First-principles data

* FeMn$_{2}$Ni$_{2}$Pt (space group P3m1): SOGGA energy of formation 0.0 eV per atom
* Ca$_{6}$Ga$_{2}$O (space group Fm$\bar{3}$m): r²SCAN+D3(BJ)-ATM energy of formation -0.9 eV per atom
* AlC$_{2}$SiTi$_{4}$ (space group P$\bar{6}$m2): LAK energy of formation -0.8 eV per atom
* BaYCu2Ge2 (space group P-3m1): LDA energy of formation -0.6 eV per atom